First-principles data

| Compound | System | Method | Remark | Excess stress per surface in the direction of the 7.11 Å cell edge (positive values tensile) [N/m] | Surface excess stress per side of the slab, at right angles to the 7.11 Å cell axis (negative if compressive) [N/m] | Absolute off-diagonal in-plane component of the excess stress tensor per face, with one axis along the 7.11 Å cell edge [N/m] |
|---|---|---|---|---|---|---|
| free-standing HfO$_2$ slab (parent phase: polar orthorhombic Pca21, orientation: (111), cation layers: 5) | c is the polar axis, O adatoms bound as peroxide, 4 per 45 Å² on each surface | r2SCAN+rVV10 | not checked against measurements; the relaxation didn't fully converge; without spin, though a triplet is lower in r2SCAN+rVV10; includes the effect of the field from its faces' net charge | 0.92 | -0.36 | 0.03 |